ordered In0.125Al0.875N in Cm, interstitial P atom, ordered alloy, at μ_P = -1.29 eV with the elemental reference set to zero | r2SCAN with HSE06 band edges (remark: a lower state may be missing; the guest may have taken a host atom's site; an unsure finite-size correction; not checked against measurements) | charge-state +5 formation energy (EF at the VB maximum) -1.36 eV